Relaxed structures from a DFT study of the aqueous cleavage of the Si-Si bond of SiF3-SiH2SiH3 (a cluster model of silicon) by HF; 3 further explicit waters

They can include metastable forms and fragments. Learned potentials proposed many of the starting structures.

The products' complex (4 F, 12 H, 3 O and 3 Si atoms, singlet), relaxed in B3LYP-D4 in a continuum of water:
22
pbc="F F F"
F -0.555 1.286 -1.726
Si -0.856 2.038 -0.236
F -0.93 3.479 -0.998
F -2.243 1.192 -0.099
Si -0.451 -2.153 0.634
Si -1.444 -1.141 2.505
F -1.156 2.793 1.239
O 1.161 -0.489 -2.872
O 0.597 1.426 0.337
O 2.443 0.125 -0.814
H -0.864 -3.581 0.563
H 1.031 -2.103 0.743
H -1.19 -1.974 3.712
H -0.886 0.212 2.749
H -2.915 -1.028 2.319
H 0.41 0.109 -2.673
H 1.706 0.656 -0.315
H -0.858 -1.486 -0.626
H 0.806 1.655 1.256
H 1.994 -0.191 -1.714
H 1.55 -0.159 -3.699
H 2.65 -0.667 -0.284

An intermediate (4 F, 12 H, 3 O and 3 Si atoms, singlet), relaxed in B3LYP-D4 in a continuum of water:
22
pbc="F F F"
F 0.016 0.928 2.088
Si 0.191 -0.813 2.303
F 1.747 -0.666 1.762
F 0.065 -0.575 3.918
Si -1.58 -1.213 0.824
Si -0.68 -1.801 -1.265
F 0.423 -2.48 2.532
O 0.669 2.183 -0.077
O -1.244 2.115 -1.775
O 2.574 0.585 -0.642
H -2.408 -2.354 1.303
H -2.471 -0.034 0.649
H 0.29 -2.918 -1.109
H 0.037 -0.648 -1.87
H -1.741 -2.235 -2.214
H 2.462 -0.024 0.113
H -0.091 2.148 -0.77
H 0.344 1.765 0.77
H -1.081 1.455 -2.469
H -1.348 2.958 -2.246
H 1.442 1.574 -0.395
H 2.386 0.05 -1.43

The reactants' complex (4 F, 12 H, 3 O and 3 Si atoms, singlet), relaxed in B3LYP-D4 in a continuum of water:
22
pbc="F F F"
F 3.805 -0.892 2.017
Si 2.409 -1.083 1.228
F 2.81 -0.684 -0.275
F 2.213 -2.675 1.242
Si 0.76 0.221 2.226
Si 0.3 2.073 0.858
F 0.121 -1.445 -0.213
O -2.27 0.385 -2.467
O -2.568 -0.743 0.024
O 0.218 -0.519 -2.396
H -0.423 -0.63 2.491
H 1.333 0.677 3.521
H 1.559 2.833 0.651
H -0.688 2.948 1.539
H -0.239 1.649 -0.454
H 0.204 -1.026 -1.192
H -0.702 -0.136 -2.53
H -2.851 -0.064 -3.099
H -1.638 -1.041 0.087
H -2.511 0.017 -1.58
H -2.673 -0.101 0.743
H 0.83 0.234 -2.421

The products' complex (4 F, 12 H, 3 O and 3 Si atoms, singlet), relaxed in B3LYP-D4 in a continuum of water:
22
pbc="F F F"
F 0.635 0.957 0.116
Si 0.381 -0.203 1.282
F 0.922 -1.463 0.36
F 1.845 0.088 2.016
Si 0.693 -0.87 -3
Si 2.595 0.383 -2.429
F -0.165 -1.145 2.538
O -3.366 -0.313 2.138
O -0.383 1.277 2.32
O -1.329 -0.405 0.568
H 0.897 -2.313 -2.707
H 0.448 -0.735 -4.463
H 3.195 -0.046 -1.143
H 2.273 1.832 -2.362
H 3.621 0.199 -3.493
H -0.356 1.178 3.288
H -2.146 -0.348 1.178
H -3.485 0.568 2.528
H -0.033 2.161 2.113
H -4.204 -0.504 1.687
H -1.512 0.101 -0.242
H -0.525 -0.401 -2.294
